Calculated properties

Li3TaO4 [#13] by r2SCAN → mean linear thermal expansion (100 K) 7.8 ppm/K, mean linear thermal expansion (200 K) 16.2 ppm/K, mean linear thermal expansion (300 K) 19.6 ppm/K, mean linear thermal expansion (400 K) 21.0 ppm/K, mean linear thermal expansion (500 K) 22.0 ppm/K
L10 FePd [P4/mmm] by r2SCAN → mean linear thermal expansion (100 K) 10.2 ppm/K, mean linear thermal expansion (200 K) 13.5 ppm/K, mean linear thermal expansion (300 K) 14.4 ppm/K, mean linear thermal expansion (400 K) 14.7 ppm/K, mean linear thermal expansion (500 K) 15.0 ppm/K, mean linear thermal expansion (700 K) 15.2 ppm/K
Y2MgCu2 [#127] by r2SCAN → mean linear thermal expansion (100 K) 10.0 ppm/K, mean linear thermal expansion (200 K) 12.9 ppm/K, mean linear thermal expansion (300 K) 13.7 ppm/K, mean linear thermal expansion (400 K) 14.0 ppm/K, mean linear thermal expansion (500 K) 14.2 ppm/K, mean linear thermal expansion (700 K) 14.5 ppm/K
FeSi2 [#123] by r2SCAN → mean linear thermal expansion (100 K) 5.1 ppm/K, mean linear thermal expansion (200 K) 10.8 ppm/K, mean linear thermal expansion (300 K) 12.8 ppm/K, mean linear thermal expansion (400 K) 13.7 ppm/K, mean linear thermal expansion (500 K) 14.2 ppm/K, mean linear thermal expansion (700 K) 14.6 ppm/K [measured: FeSi2 (Cmce): linear thermal expansion coefficient 6.7 10⁻⁶/K (298 K)]
BaBiO(BO3) [#62] by r2SCAN → mean linear thermal expansion (100 K) 12.2 ppm/K, mean linear thermal expansion (200 K) 15.3 ppm/K, mean linear thermal expansion (300 K) 16.2 ppm/K, mean linear thermal expansion (400 K) 16.6 ppm/K, mean linear thermal expansion (500 K) 16.9 ppm/K [measured: BaBiO(BO3) (phase not stated): linear thermal expansion coefficient 11 10⁻⁶/K (polycrystal, crystallized glass sample)]
Hf2S [P63/mmc] by r2SCAN → mean linear thermal expansion (1000 K) 7.3 ppm/K, mean linear thermal expansion (1300 K) 7.4 ppm/K
YBiO3 [#161] by r2SCAN → mean linear thermal expansion (1000 K) 1.4 ppm/K, mean linear thermal expansion (1300 K) 1.4 ppm/K
MoRu3 [P-6m2] by r2SCAN → mean linear thermal expansion (100 K) 4.6 ppm/K, mean linear thermal expansion (200 K) 6.6 ppm/K, mean linear thermal expansion (300 K) 7.2 ppm/K, mean linear thermal expansion (400 K) 7.4 ppm/K, mean linear thermal expansion (500 K) 7.5 ppm/K, mean linear thermal expansion (700 K) 7.7 ppm/K
ordered TiGe1.5Si0.5 [#20] by r2SCAN → mean linear thermal expansion (1000 K) 12.8 ppm/K
Y2SiO4(CO3) [#2] by r2SCAN → mean linear thermal expansion (1000 K) 8.7 ppm/K, mean linear thermal expansion (1300 K) 8.8 ppm/K
mullite-type YMn2O5 by r2SCAN+U → mean linear thermal expansion (200 K) 5.4 ppm/K, mean linear thermal expansion (300 K) 7.0 ppm/K, mean linear thermal expansion (400 K) 7.8 ppm/K, mean linear thermal expansion (500 K) 8.3 ppm/K, mean linear thermal expansion (700 K) 8.8 ppm/K, mean linear thermal expansion (1000 K) 9.0 ppm/K
Zr5Sn3B [P63/mcm] by r2SCAN → mean linear thermal expansion (1000 K) 8.5 ppm/K, mean linear thermal expansion (1300 K) 8.5 ppm/K
ScGe [#63] by r2SCAN → mean linear thermal expansion (1000 K) 12.4 ppm/K
B2 NiGa [#221] by r2SCAN → mean linear thermal expansion (100 K) 12.5 ppm/K, mean linear thermal expansion (200 K) 16.4 ppm/K, mean linear thermal expansion (300 K) 17.4 ppm/K, mean linear thermal expansion (400 K) 17.8 ppm/K, mean linear thermal expansion (500 K) 18.0 ppm/K, mean linear thermal expansion (700 K) 18.2 ppm/K [measured: linear thermal expansion coefficient 15.7 10⁻⁶/K (293 K, provisional recommended values)]
HfZrO4 [Cmmm] by r2SCAN → mean linear thermal expansion (1300 K) 4.7 ppm/K
ordered Zr0.125Ti0.875N [#225] by r2SCAN → mean linear thermal expansion (100 K) 3.1 ppm/K, mean linear thermal expansion (200 K) 6.3 ppm/K, mean linear thermal expansion (300 K) 8.0 ppm/K, mean linear thermal expansion (400 K) 8.8 ppm/K, mean linear thermal expansion (500 K) 9.3 ppm/K, mean linear thermal expansion (700 K) 9.8 ppm/K
γ-Ba4Ta2O9 [#176] by r2SCAN → mean linear thermal expansion (1300 K) 6.7 ppm/K
LaCoAl4 [Pmma] by r2SCAN → mean linear thermal expansion (100 K) 5.9 ppm/K, mean linear thermal expansion (200 K) 9.5 ppm/K, mean linear thermal expansion (300 K) 10.6 ppm/K, mean linear thermal expansion (400 K) 11.1 ppm/K, mean linear thermal expansion (500 K) 11.3 ppm/K, mean linear thermal expansion (700 K) 11.6 ppm/K
wurtzite GaN [P63mc] by r2SCAN → mean linear thermal expansion (1000 K) 6.0 ppm/K, mean linear thermal expansion (1300 K) 6.1 ppm/K
LaLuO3 [Pnma] by r2SCAN → mean linear thermal expansion (100 K) 3.9 ppm/K, mean linear thermal expansion (200 K) 6.3 ppm/K, mean linear thermal expansion (300 K) 7.4 ppm/K, mean linear thermal expansion (400 K) 8.0 ppm/K, mean linear thermal expansion (500 K) 8.3 ppm/K, mean linear thermal expansion (700 K) 8.6 ppm/K [measured: linear thermal expansion coefficient 4.1 10⁻⁶/K (perovskite, 298 to 1273 K, average over range)]
Ta5Ni4P4 [#87] by r2SCAN → mean linear thermal expansion (1000 K) 8.5 ppm/K, mean linear thermal expansion (1300 K) 8.5 ppm/K
Ga8BiAs7 [#216] by r2SCAN → mean linear thermal expansion (1000 K) 7.8 ppm/K, mean linear thermal expansion (1300 K) 7.9 ppm/K
ordered In1.5Ga0.5O3 [#206] by r2SCAN → mean linear thermal expansion (1000 K) 9.3 ppm/K, mean linear thermal expansion (1300 K) 9.4 ppm/K
ordered In0.125Al0.875N [#8] by r2SCAN → mean linear thermal expansion (200 K) 1.8 ppm/K, mean linear thermal expansion (300 K) 3.2 ppm/K, mean linear thermal expansion (400 K) 4.2 ppm/K, mean linear thermal expansion (500 K) 4.8 ppm/K, mean linear thermal expansion (700 K) 5.4 ppm/K, mean linear thermal expansion (1000 K) 5.7 ppm/K
Zr5ZnSb3 [P63/mcm] by r2SCAN → mean linear thermal expansion (1000 K) 9.8 ppm/K, mean linear thermal expansion (1300 K) 9.9 ppm/K
γ-InSe [#160] by r2SCAN+rVV10 → mean linear thermal expansion (1000 K) 10.5 ppm/K, mean linear thermal expansion (1300 K) 10.5 ppm/K
orthorhombic Y2TiO5 [Pnma] by r2SCAN → mean linear thermal expansion (1000 K) 9.0 ppm/K, mean linear thermal expansion (1300 K) 9.1 ppm/K
ordered BaZr0.5Ti0.5O3 [#225] by r2SCAN → mean linear thermal expansion (1000 K) 12.7 ppm/K, mean linear thermal expansion (1300 K) 12.8 ppm/K
ordered AlSb0.5As0.5 [#115] by r2SCAN+rVV10 → mean linear thermal expansion (1000 K) 5.5 ppm/K, mean linear thermal expansion (1300 K) 5.5 ppm/K
D019 WCo3 by r2SCAN → mean linear thermal expansion (100 K) 4.7 ppm/K, mean linear thermal expansion (200 K) 7.8 ppm/K, mean linear thermal expansion (300 K) 8.7 ppm/K, mean linear thermal expansion (400 K) 9.1 ppm/K, mean linear thermal expansion (500 K) 9.3 ppm/K, mean linear thermal expansion (700 K) 9.4 ppm/K
Zr5Te4 [#87] by r2SCAN → mean linear thermal expansion (100 K) 8.2 ppm/K, mean linear thermal expansion (200 K) 10.3 ppm/K, mean linear thermal expansion (300 K) 10.9 ppm/K, mean linear thermal expansion (400 K) 11.1 ppm/K, mean linear thermal expansion (500 K) 11.3 ppm/K, mean linear thermal expansion (700 K) 11.4 ppm/K
rhombohedral BS by r2SCAN+rVV10 → mean linear thermal expansion (1000 K) 8.3 ppm/K, mean linear thermal expansion (1300 K) 8.4 ppm/K